Computed values

hydroxylated α-Al$_2$O$_3$(0001) with 15.3 bridging OH/nm², reaction Ru(dmbd)(CO)3 → Ru(dmbd)(CO)2* + CO (neutral ligand's displacement; dmbd = 2,3-dimethylbutadiene), 1.37 nm² simulation cell / transition-state theory on rev-vdW-DF2//r2SCAN+rVV10 (remark: not checked against measurements) / base-10 logarithm of the rate constant (s⁻¹) at 100 °C, with the adsorbed state as the initial state -9.0 / base-10 logarithm of the rate constant (s⁻¹) at 200 °C, with the adsorbed state as the initial state -4.2 / base-10 logarithm of the rate constant (s⁻¹) at 300 °C, with the adsorbed state as the initial state -1.0 / base-10 logarithm of the rate constant (s⁻¹) at 400 °C, with the adsorbed state as the initial state 1.3
hydroxylated β-Ga$_2$O$_3$(010) with a terminal-OH coverage of 5.8 per nm² and a bridging-OH coverage of 5.8 per nm², reaction OH* + EtSH → SEt* + H2O (surface group's replacement), 1.37 nm² simulation cell / transition-state theory on ωB97M-V//r2SCAN+rVV10 (remark: not checked against measurements; the products lie above the transition state) / base-10 logarithm of the rate constant (s⁻¹) at 300 °C, with the adsorbed state as the initial state 9.0 / base-10 logarithm of the rate constant (s⁻¹) at 400 °C, with the adsorbed state as the initial state 9.6
Ge(100)-(2×1) slab fully Cl-capped at the dimers, one Cl per dimer atom, etch step (*Ge)2GeCl2 → the surface without it + GeCl2(g) (GeCl2 leaving; once the site has reacted with 1 HCl), in-plane supercell area: 1.28 nm2 / transition-state theory on HSE06-D3(BJ)//r2SCAN+rVV10 with a ωB97M-V cluster correction (remark: r2SCAN+rVV10 missed its lab check on barriers; a lower path may exist; includes the strain of a crowded layer; the products lie above the transition state) / log10(k [s⁻¹]) of the activated step at 25 °C -13.2 / log10(k [s⁻¹]) of the activated step at 250 °C -1.3 / log10(k [s⁻¹]) of the activated step at 600 °C 5.1
otherwise H-covered Si(001)-2×1, with its top layer of Ge, reaction SiHCl* → Si* + HCl(g) (elimination from an adsorbed fragment; the group's Cl leaves with one of its own H atoms) bridging the two atoms of one dimer (Ge and Ge), 2.36 nm² cell / transition-state theory on rev-vdW-DF2//r2SCAN+rVV10 (remark: not checked against measurements) / common logarithm of the reaction rate constant over the barrier (s⁻¹) at T = 400 °C -3.5 / common logarithm of the reaction rate constant over the barrier (s⁻¹) at T = 600 °C 0.5 / common logarithm of the reaction rate constant over the barrier (s⁻¹) at T = 800 °C 3.0 / common logarithm of the reaction rate constant over the barrier (s⁻¹) at T = 1000 °C 4.7
clean Si(001)-(2×1) surface, ε$_{xx}$ = ε$_{yy}$ = −1.5%, reaction Si2H6(g) → Si2H5* + H* (dissociative adsorption) at the two atoms of one dimer (bare Si and bare Si), 2.29 nm² simulation cell / transition-state theory on HSE06-D3(BJ)//r2SCAN+rVV10 (remark: r2SCAN+rVV10 missed its lab check on barriers) / base-10 logarithm of the rate constant (s⁻¹) at 1000 °C, with the adsorbed state as the initial state 10.6
GaN(10$\bar{1}$0) surface, no adsorbates or surface termination groups, reaction MoO2Cl2 → MoO2Cl* + Cl* (dissociative adsorption), 0.99 nm² simulation cell / transition-state theory on r2SCAN+rVV10 (remark: this method missed its lab check on barriers; a higher saddle may lie on the way; the saddle covers only a later part of the step; the saddle may be that of another motion) / log10 k (s⁻¹) for barrier crossing from the initial state of the path, 100 °C 5.6 / log10 k (s⁻¹) for barrier crossing from the initial state of the path, 200 °C 7.0 / log10 k (s⁻¹) for barrier crossing from the initial state of the path, 300 °C 7.9 / log10 k (s⁻¹) for barrier crossing from the initial state of the path, 400 °C 8.6
clean Si(001)-(2×1) surface, ε$_{xx}$ = ε$_{yy}$ = +1.5%, reaction Ga (adatom) + Si (top layer) → Ga (top layer) + Si (adatom) (an adatom's exchange into the top layer), 2.44 nm² simulation cell / transition-state theory on HSE06-D3(BJ)//r2SCAN+rVV10 (remark: not checked against measurements; a bare dimer is flat rather than buckled in some state; its electronic state is in doubt; on this stretched face a flat dimer may be lower) / common logarithm of the reaction rate constant over the barrier (s⁻¹) at T = 400 °C 3.5 / common logarithm of the reaction rate constant over the barrier (s⁻¹) at T = 600 °C 5.6 / common logarithm of the reaction rate constant over the barrier (s⁻¹) at T = 800 °C 7.0 / common logarithm of the reaction rate constant over the barrier (s⁻¹) at T = 1000 °C 7.9
β-Si$_3$N$_4$(0001) surface with 6.0 NH$_2$ groups and 6.0 NH groups per nm², etch step (*N)2SiF2 + HF(g) + iPrOH(g) → (*N)SiF3 + *NH + CH3(CH(CH3)(OH))(g) (HF breaking the Si-N back bond, with iPrOH as the proton's relay; once the site has reacted with 1 HF; the site also has a dative bond to *NH2), lateral cell size: 1.50 nm² / transition-state theory on RPBE//r2SCAN+rVV10 (remark: r2SCAN+rVV10 missed its lab check on barriers; a lower adsorbed state, with the proton already passed, may exist; a lower path may exist) / log10 of the forward rate constant (s⁻¹) at 25 °C, starting from the adsorbed reactant -17.8 / log10 of the forward rate constant (s⁻¹) at 250 °C, starting from the adsorbed reactant -4.8 / log10 of the forward rate constant (s⁻¹) at 600 °C, starting from the adsorbed reactant 2.2
α-cristobalite SiO$_2$(101) with 4.9 single Si-OH groups per nm², reaction O-SiCl3* + H2O → O-SiCl2(OH)* + HCl (co-reactant's ligand exchange; following O-H* + SiCl4 → O-SiCl3* + HCl; the grafted Si is bonded to one O of the surface), 1.63 nm² simulation cell / transition-state theory on rev-vdW-DF2//r2SCAN+rVV10 (remark: r2SCAN+rVV10 missed its lab check on barriers; a higher saddle may lie on the way) / base-10 logarithm of the rate constant (s⁻¹) at 300 °C, with the adsorbed state as the initial state 5.4 / base-10 logarithm of the rate constant (s⁻¹) at 400 °C, with the adsorbed state as the initial state 6.2
clean Ge(001)-(2×1), reaction Ga (adatom) + Ge (top layer) → Ga (top layer) + Ge (adatom) (an adatom's exchange into the top layer), 2.56 nm² simulation cell / transition-state theory on rev-vdW-DF2//r2SCAN+rVV10 (remark: not checked against measurements) / common logarithm of the reaction rate constant over the barrier (s⁻¹) at T = 300 °C 6.7 / common logarithm of the reaction rate constant over the barrier (s⁻¹) at T = 400 °C 7.6 / common logarithm of the reaction rate constant over the barrier (s⁻¹) at T = 500 °C 8.3
bare Ir(111), reaction OMe* + H* → MeOH (ligand's removal by adsorbed hydrogen; following MeOH → OMe* + H*), 1.02 nm² cell / transition-state theory on RPBE//r2SCAN+rVV10 (remark: not checked against measurements) / log10 k (s⁻¹) for barrier crossing from the initial state of the path, 100 °C 7.5 / log10 k (s⁻¹) for barrier crossing from the initial state of the path, 200 °C 8.7 / log10 k (s⁻¹) for barrier crossing from the initial state of the path, 300 °C 9.4 / log10 k (s⁻¹) for barrier crossing from the initial state of the path, 400 °C 9.9
hydroxylated bixbyite In$_2$O$_3$(111) surface with a bridging OH density of 3.4 nm⁻², reaction O-GaMe2* + H2O → O-GaMe(OH)* + CH4 (co-reactant's ligand exchange; following O-H* + GaMe3 → O-GaMe2* + CH4; the grafted Ga is bonded to one O and one OH of the surface), 1.78 nm² simulation cell / transition-state theory on rev-vdW-DF2//r2SCAN+rVV10 (remark: r2SCAN+rVV10 missed its lab check on barriers; the barrier may be largely the molecule's release from another site) / base-10 logarithm of the rate constant (s⁻¹) at 400 °C, with the adsorbed state as the initial state 4.8
GaAs(110), with one OH on each top Ga and one H on each top As, etch step *Ga + *AsH + HF(g) + HF(g) → *Ga-F + *AsH-H + HF(g) (HF splitting its H-F bond over Ga and AsH, with a second HF as the proton's relay), 1.35 nm² cell / transition-state theory on ωB97M-V//r2SCAN+rVV10 (remark: not checked against measurements; the products lie above the transition state; the surface is metastable, as it has a lower form) / base-10 logarithm of the forward rate constant in s⁻¹ at 25 °C, with the adsorbed state as the initial state -28.5 / base-10 logarithm of the forward rate constant in s⁻¹ at 250 °C, with the adsorbed state as the initial state -10.6 / base-10 logarithm of the forward rate constant in s⁻¹ at 600 °C, with the adsorbed state as the initial state -1.0
otherwise bare AlN(11$\bar{2}$0), reaction H* + H* → H2(g) (recombinative desorption) at two bonded surface atoms (Al-H and N-H), 1.07 nm² simulation cell / transition-state theory on r2SCAN+rVV10 (remark: this method missed its lab check on barriers) / common logarithm of the reaction rate constant over the barrier (s⁻¹) at T = 1100 °C 7.8 / common logarithm of the reaction rate constant over the barrier (s⁻¹) at T = 1350 °C 8.6 / common logarithm of the reaction rate constant over the barrier (s⁻¹) at T = 1600 °C 9.2
Br-covered Cu(100) (3.9 Br atoms per nm² on the terrace), etch step *CuBr + *Br → CuBr2(g) (the Cu is an adatom, and takes Br from the terrace), in-plane supercell area: 1.01 nm2 / transition-state theory on r2SCAN+rVV10 (remark: not checked against measurements; the products lie above the transition state) / log10(k [s⁻¹]) of the activated step at 25 °C 11.5 / log10(k [s⁻¹]) of the activated step at 250 °C 11.8 / log10(k [s⁻¹]) of the activated step at 600 °C 11.9
hydrogen-terminated Si(001)-2×1 surface, reaction H* + H* → H2(g) (recombinative desorption) at the two atoms of one dimer (Si-H and Sn-H), 2.36 nm² simulation cell / transition-state theory on HSE06-D3(BJ)//r2SCAN+rVV10 with a ωB97M-V cluster correction (remark: r2SCAN+rVV10 missed its lab check on barriers; a higher saddle may lie on the way; the surface rearranged as it relaxed) / common logarithm of the reaction rate constant over the barrier (s⁻¹) at T = 400 °C -1.8 / common logarithm of the reaction rate constant over the barrier (s⁻¹) at T = 600 °C 1.7 / common logarithm of the reaction rate constant over the barrier (s⁻¹) at T = 800 °C 3.9 / common logarithm of the reaction rate constant over the barrier (s⁻¹) at T = 1000 °C 5.4
clean InAs(110), reaction N (adatom) + As (top layer) → N (top layer) + As (adatom) (an adatom's exchange into the top layer), 1.57 nm² cell / transition-state theory on rev-vdW-DF2//r2SCAN+rVV10 (remark: not checked against measurements) / log₁₀ of the first-order rate constant for crossing the barrier from an intermediate, in s⁻¹, at 400 °C 6.3 / log₁₀ of the first-order rate constant for crossing the barrier from an intermediate, in s⁻¹, at 550 °C 7.4 / log₁₀ of the first-order rate constant for crossing the barrier from an intermediate, in s⁻¹, at 700 °C 8.2
hydroxylated (001) surface of anatase TiO$_2$ with 4.7 terminal OH per nm², etch step *Ti + *OH + HF(g) + HF(g) → *Ti-F + HF(g) + H2O(g) (HF turning OH into H2O, with a second HF as the proton's relay), in-plane supercell area: 1.28 nm2 / transition-state theory on r2SCAN+rVV10 (remark: not checked against measurements; the products lie above the transition state) / base-10 logarithm of the forward rate constant in s⁻¹ at 25 °C, with the adsorbed state as the initial state 7.4 / base-10 logarithm of the forward rate constant in s⁻¹ at 250 °C, with the adsorbed state as the initial state 9.2 / base-10 logarithm of the forward rate constant in s⁻¹ at 600 °C, with the adsorbed state as the initial state 10.1
clean Si(001)-(2×1) surface, ε$_{xx}$ = ε$_{yy}$ = −1.5%, reaction Bi (second layer) + Si (top layer) → Bi (top layer) + Si (second layer) (direct exchange between the top two layers; the two bonded atoms swap places directly, with no adatom or vacancy to help), 2.29 nm² simulation cell / transition-state theory on HSE06-D3(BJ)//r2SCAN+rVV10 (remark: not checked against measurements; its electronic state is in doubt) / log₁₀ of the first-order rate constant for crossing the barrier from an intermediate, in s⁻¹, at 400 °C 8.3 / log₁₀ of the first-order rate constant for crossing the barrier from an intermediate, in s⁻¹, at 600 °C 9.5 / log₁₀ of the first-order rate constant for crossing the barrier from an intermediate, in s⁻¹, at 800 °C 10.2 / log₁₀ of the first-order rate constant for crossing the barrier from an intermediate, in s⁻¹, at 1000 °C 10.7
hydroxylated wurtzite ZnO(0001), with 5.6 bridging OH per nm², etch step *Zn + *OH + HF(g) → *Zn-F + H2O(g) (HF turning OH into H2O), in-plane supercell area: 1.08 nm2 / transition-state theory on r2SCAN+rVV10 (remark: not checked against measurements; a higher saddle may lie on the way; the polar slab has an unscreened field; the products lie above the transition state; the saddle covers only a later part of the step) / log₁₀ k at 25 °C (k in s⁻¹, from the initial state) 10.0 / log₁₀ k at 250 °C (k in s⁻¹, from the initial state) 11.3 / log₁₀ k at 600 °C (k in s⁻¹, from the initial state) 12.0
clean Si(001)-(2×1) surface, ε$_{xx}$ = ε$_{yy}$ = −3.0%, reaction In (adatom) + Si (top layer) → In (top layer) + Si (adatom) (an adatom's exchange into the top layer), 2.22 nm² simulation cell / transition-state theory on HSE06-D3(BJ)//r2SCAN+rVV10 (remark: not checked against measurements) / common logarithm of the reaction rate constant over the barrier (s⁻¹) at T = 400 °C -0.7 / common logarithm of the reaction rate constant over the barrier (s⁻¹) at T = 600 °C 2.5 / common logarithm of the reaction rate constant over the barrier (s⁻¹) at T = 800 °C 4.5 / common logarithm of the reaction rate constant over the barrier (s⁻¹) at T = 1000 °C 5.9
otherwise hydrogen-covered (0001) face of 4H-SiC with bilayer steps, reaction AlCl3(g) → AlCl2* + Cl* (dissociative adsorption) at two neighbouring atoms of a step's edge (bare C and bare C), 2.62 nm² simulation cell / transition-state theory on ωB97M-V//r2SCAN+rVV10 (remark: r2SCAN+rVV10 missed its lab check on barriers; a higher saddle may lie on the way; a spin crossing wasn't calculated; the saddle covers only a later part of the step) / log10 k (s⁻¹) for barrier crossing from the initial state of the path, 1100 °C 11.7 / log10 k (s⁻¹) for barrier crossing from the initial state of the path, 1350 °C 11.8 / log10 k (s⁻¹) for barrier crossing from the initial state of the path, 1600 °C 11.9
Re(0001) with 3.8 Cl per nm² on its terrace, etch step *ReCl + *Cl → ReCl2(g) (the Re is an adatom, and takes Cl from the terrace), 1.05 nm² cell / transition-state theory on rev-vdW-DF2//r2SCAN+rVV10 (remark: not checked against measurements; a higher saddle may lie on the way; the products lie above the transition state) / log10(k [s⁻¹]) of the activated step at 25 °C 2.9 / log10(k [s⁻¹]) of the activated step at 250 °C 7.2 / log10(k [s⁻¹]) of the activated step at 600 °C 9.5
otherwise H-covered diamond(111), reaction CH3* → CH2* + H* (decomposition of an adsorbed fragment; the group's H moves to a surface C atom that is two bonds from its site) at two neighbouring top atoms (C-CH3 and bare C), computational cell spanning 0.88 nm^2 / transition-state theory on r2SCAN+rVV10 (remark: this method missed its lab check on barriers) / decadic logarithm of the unimolecular rate constant in s⁻¹ for barrier crossing at 700 °C 7.2 / decadic logarithm of the unimolecular rate constant in s⁻¹ for barrier crossing at 900 °C 8.2 / decadic logarithm of the unimolecular rate constant in s⁻¹ for barrier crossing at 1100 °C 8.9